Simulation summary

Ca4 Li1 N6 P3 (No. 229), on the lattice of LiCa4B3N6
functional: HSE06
remark: without LO-TO splitting
highest phonon wavenumber at q = 0 (without LO–TO splitting): 1320 cm^-1

RbMgAuSe2 (Cmme)
functional: SOGGA
remark: without LO-TO splitting
highest phonon wavenumber at q = 0 (without LO–TO splitting): 331 cm^-1